DFT results

Q: What does r2SCAN meta-GGA give for Mg2ZrPt5 (I4/mmm, no. 139)?
A: The R(450 nm) is 64 %, the R(550 nm) is 57 %, the R(633 nm) is 54 % and the R(650 nm) is 53 %.

Q: What does r2SCAN meta-GGA give for Ba2Zn15In2 (R-3m, no. 166)?
A: The R(450 nm) is 76 %, the R(550 nm) is 74 %, the R(633 nm) is 73 % and the R(650 nm) is 73 %.